Simulation summary

CuCl (space group P42/ncm) / DFT (LDA) / theoretical band gap 2.0 eV; vs observed: CuCl (sphalerite, F-43m): band gap 3.4 eV (4.2 K, direct)
Li2GaAlO4 (space group C2/m), (010) surface, 5.8 Å film / DFT-PBE / theoretical band gap 3.1 eV
GaAl5P6 (space group Pmm2, no. 25) / HSE06@PBE / theoretical band gap 2.3 eV
GeBi2Te4 (space group R-3m, no. 166) / DFT-HSE06 / theoretical band gap 1.0 eV; vs observed: band gap 0.18 eV
Bi3SbTe6 (space group Pm, no. 6), two-dimensional crystal, 1 ML / HSE06@PBE / theoretical band gap 1.4 eV
B2AsSb (space group R3m, no. 160), (11-20) surface, 7.2 Å thick / revTPSS / theoretical band gap 0.4 eV
germanium telluride, (100)-oriented film, thickness ≈ 12 Å, Sn substituted for the outermost Ge / DFT (LDA) / theoretical band gap 0.0 eV
Ru3Pt (space group Imm2, no. 44), (100) surface, 8.1 Å thick / DFT-PBE / theoretical band gap 0.0 eV